Simulation summary

## Y2Pt3PdGe4 (P-4m2), neutral platinum vacancy (4-fold site), 30-site supercell, all Δμ = 0 relative to the elemental phases
DFT (PBEsol) results
ΔEf: 1.79 eV

## RbPtO6I (P312)
DFT (PBEsol) results
lowest zone-centre optic mode frequency (negative when imaginary): 67.15 1/cm

## Mg2HgZn3Te6 (P3m1), neutral zinc-on-magnesium antisite defect (site 2 of 2), 36-site supercell, all Δμ = 0 relative to the elemental phases
MS1 results
remark: doubtful: it includes the strain energy of another functional's geometry
ΔEf: 1.01 eV

## Mn7As3P (Amm2)
DFT (PBEsol) results
magnetization M: 1.35 μ_B/atom

## Ti8InPbSn2 (Imm2)
DFT (PBEsol) results
volume: 17.9 Å3/atom

## (101)-oriented Zr4AuAs surface (P4/mcc), film 8.4 angstroms in thickness
DFT (PBEsol) results
E_surf: 1.74 J/m²

## MgTi2Pd9 (P4/mmm)
r2SCAN+SOC results
electronic DOS in a window of about ±0.4 eV centered on the Fermi energy: 0.568 states/eV per atom

## Sn3PtS5Te3 (Cm), bismuth dopant on a tin site (site 1 of 3), 1 in every 6 substituted
rVV10 results
unit cell dimension a: 24.96 Å
b-axis lattice constant: 3.873 Å
c lattice constant: 6.753 Å
average distance from the dopant site to its 6 nearest neighbors: 2.939 Å
volume change per atom: 0.889 %